First-principles data

amorphous InGaZnO4, O vacancy holding two H (charge +1; as two H on metals; the missing O was bonded to 2 In, 1 Ga and 1 Zn; nearest metals Ga at 2.1 Å, In at 2.2 Å, Zn at 2.3 Å, In at 2.5 Å and Zn at 3.2 Å) | HSE06 on r2SCAN geometries (remark: not checked against measurements; a learned potential made the glass; the structure isn't a minimum in HSE06; this form is never the stable one in HSE06) | standard deviation of the whole ESR pattern from In, Ga and H hyperfine splittings 17.4 mT | standard deviation of the whole ESR pattern from In, Ga and H hyperfine splittings (without the nucleus that adds most) 8.5 mT | participation ratio of the spin (as a share of a cell of about 170 atoms) 0.034